First-principles data

Calculations on ordered Hf0.6Zr0.4STe (space group P3m1, trigonal) ((0001) in-plane biaxial strain of +1.5%) with LDA (remark: doubtful) yield a density of states within about 0.4 eV of the Fermi level of 0.209 states/eV per atom.